First-principles data

A Zn atom (bonded to 3 O; 2.54 Å from the defect) at interstitial H (charge -1; as a hydroxyl; nearest metals Zn at 2.4 Å, In at 2.5 Å, Zn at 2.5 Å, Zn at 2.9 Å and Ga at 3.1 Å) in low-density a-InGaZnO$_{4}$ (ρ = 4.75 g/cm³) was studied in DFT (r2SCAN) (remark: not checked against measurements; a learned potential made the glass; metals trap two of the electrons, and in HSE06 such forms are almost never as stable as charge +1; without the cell's charged background, about 0.2 eV higher per unit of positive charge; with the core hole its sign may differ), where its initial-state Zn 1s binding-energy shift (relative to its element's mean in the defect-free film) equals 1.08 eV and its initial-state Zn 1s binding-energy shift (relative to the same atom without the defect) equals 0.50 eV.